First-principles data

* tetragonal ordered Ta$_{1.5}$Nb$_{0.5}$W (P4/mmm): PBEsol+DMFT largest lasting moment of a d shell in the paramagnet 0.144 μB, largest instantaneous moment of a d shell 1.739 μB, mass enhancement of the quasiparticles 1.027
* tetragonal Cu2 Mn1 S4 Sn1 (I$\bar{4}$): PBEsol+DMFT (remark: not the ground state) largest lasting moment of a d shell in the paramagnet 4.370 μB, largest instantaneous moment of a d shell 4.426 μB